Calculated properties

beta-Si3N4 (P63/m), interstitial Rh, charge 0, spin 1/2, about C1 symmetry, nucleus: N with 3 Si at 1.75 Å and 1 Rh at 2.38 Å, 2.38 Å from the atom with the most spin | HSE06 | principal ¹⁴N hyperfine value (smallest in size): 3.94 MHz | principal ¹⁴N hyperfine value (middle in size): 4.05 MHz | principal ¹⁴N hyperfine value (largest in size): 8.54 MHz | core-polarization part of the isotropic ¹⁴N hyperfine coupling: -1.08 MHz